Simulation summary

[PBEsol] NiIrCo (P3m1) (remark: doubtful): lattice constant a = 2.601 Å, unit-cell parameter c = 6.111 Å, crystallographic density Dx = 14.37 g/cm3, average nearest-neighbor distance = 2.481 Å
[GFN1-xTB (tight binding)] HfZr3Se8 (P-3m1, trigonal), +0.8% isotropic strain within the (0001) plane (remark: doubtful: it relaxed to a cell whose proportions differ from the given one's by over 8%): calculated bandgap energy = 0.03 eV
[r2SCAN+rVV10] arsenic (As) (Pm-3m, cubic): K0 = 87 GPa [lab value: As (R-3m): bulk modulus = 59 GPa]
[EAM (force field)] Al3Ni2 (R-3m), -1% uniaxial strain along [0001]: strain-induced change in total energy = 0.774 meV per atom, applied uniaxial stress (σ > 0 for tension) = -1.856 GPa
[PBEsol] Zn2Al2O5 (P63/mmc, hexagonal), P = 8 GPa: me* = 0.32 m_e
[PBEsol] Zr4VC5 (R-3m, rhombohedral), +0.75% isotropic strain within the (0001) plane: out-of-plane strain ε⊥ for the (0001) orientation = -0.459 %
[PBE] TaNbMn2Ru4 (R-3m, rhombohedral), -3% isotropic strain within the (0001) plane: net magnetic moment μ = 1.01 μB/atom
[HSE06@PBE] Si2GeN4 (P21/m), +2% uniaxial strain along [100]: calculated min. direct gap = 5.480 eV